Computed values

Calculations on the reaction Et* + H* → C2H6 (ligand's removal by adsorbed hydrogen; following C2H6 → Et* + H*) on pristine Mo(110) surface (surface cell area 1.12 nm²) with RPBE//r²SCAN+rVV10 (remark: not checked against measurements) yield an activation energy of 1.19 eV and a reverse activation energy from the adsorbed products of 0.87 eV. Calculations on the reaction C2H5O* → C2H5* + O* at a full inhibitor layer of ethanol (bound by EtOH → C2H5O* + ½ H2; 5.7 per nm²) on clean ruthenium (0001) surface (1.57 nm² surface unit cell) with RPBE//r²SCAN+rVV10 (remark: r2SCAN+rVV10 missed its lab check on layers' densities and losses; the reference surface relaxed to a lower form) yield an activation barrier of 1.64 eV. Calculations on the reaction Si-O + HF → Si-F + H-O of one molecule with one Si-O bond in Al₂SiO₅ (amorphous) (at the bond giving the lowest saddle point located) with r²SCAN+rVV10 (remark: barely checked against measurements; a learned potential made the glass; probably about 0.2 eV too low, to judge by coupled cluster on molecules; the search is unsure in glasses with a metal; the molecule may have easier ways to react; the attacked bond doesn't fully break) yield an E_act with respect to the molecule's most favorable state next to the bond of 0.10 eV. Calculations on the reaction MoO2Cl2 → MoO2Cl* + Cl* on native cobalt oxide, modelled as wurtzite CoO(0001) with 5.7 bridging OH/nm² (1.40 nm² surface unit cell) with optB88-vdW//r²SCAN+rVV10 (remark: r2SCAN+rVV10 missed its lab check on barriers; includes a rearrangement of the surface; other bonds change too; this method nearly closes the oxide's gap) yield a transition-state energy relative to the adsorbed state of 0.57 eV. Calculations on the reaction CH3* + H* → CH4(g) (recombinative desorption) at two bonded surface atoms (Ga-CH3 and As-H) on otherwise bare GaAs(110) (surface cell area 1.35 nm²) with rev-vdW-DF2//r²SCAN+rVV10 (remark: r2SCAN+rVV10 missed its lab check on barriers; a higher saddle may lie on the way) yield an activation energy of 1.45 eV and a reverse activation energy from the adsorbed products of 1.88 eV. Calculations on the etch step (*Si)2(*SiF)Si• + C2F6(g) → (*Si)2(*SiF)SiF + CF3(CF2)(g) (the dangling bond taking F from C2F6) on Si(100)-(2×1) surface with every surface dimer terminated by one F per atom (surface unit cell of 1.18 nm²) with rev-vdW-DF2//r²SCAN+rVV10 (remark: r2SCAN+rVV10 missed its lab check on barriers; its electronic state is in doubt; semilocal DFT tends to lower or remove radicals' barriers) yield an intrinsic barrier from the adsorbed state of 0.86 eV, an ETS relative to the separated reactants of 0.63 eV, a reverse activation energy from the adsorbed products of 1.17 eV and an effective activation energy Ea,eff (largest uphill climb from any state to a later one, desorption included) of 0.86 eV. With r²SCAN+rVV10, we obtain for the reaction C2H5O* → C2H4 + O* + H* at a full inhibitor layer of ethanol (bound by EtOH + OH* → C2H5O* + H2O; 4.1 per nm²) on amorphous TiO2 with 4.1 OH per nm² (1.46 nm² cell) (remark: this method missed its lab check on layers' densities and losses; one patch of a glass that a learned potential made) an activation barrier of 1.59 eV, an energy of reaction to the adsorbed products of 0.30 eV, a reaction energy with products at infinite separation of 0.77 eV and a reaction energy for desorption of the gaseous product of 0.47 eV. With rev-vdW-DF2//r²SCAN+rVV10, we obtain for the reaction C6H13S* + H* → HexSH at a full inhibitor layer of hexanethiol (bound by HexSH + OH* → C6H13S* + H2O; 4.2 per nm²) on amorphous HfO₂ surface with an OH density of 6.7 nm⁻² (1.19 nm² surface unit cell) (remark: r2SCAN+rVV10 missed its lab check on layers' densities and losses; one patch of a glass that a learned potential made) an activation barrier of 0.36 eV, an energy of reaction to the adsorbed products of 0.14 eV, a reaction energy with products at infinite separation of 1.17 eV and a reaction energy for desorption of the gaseous product of 1.03 eV.